Compound, Space group, Case, Functional, Result
AgZn2GaSe4, I-42m, +1.2% uniaxial strain along [110], Hartree-Fock, volume 26.5 Å³/atom
Ag2SrTe2, P-3m1, -, mBEEF, volume 29.5 Å³/atom
BiGaMg2O6, R3, "under biaxial strain of -4.5% in the (10-10) plane, other dimensions fixed", DFT (r2SCAN), lowest optical phonon at the zone centre (negative if imaginary) 194.1 cm⁻¹; mean electronic relative permittivity 4.320; long-wavelength refractive index (mean over directions) 2.078
ZnPbAsSb, Cc, -, PET-MAD-S 1.6 (machine-learned potential), volume 29.6 Å³/atom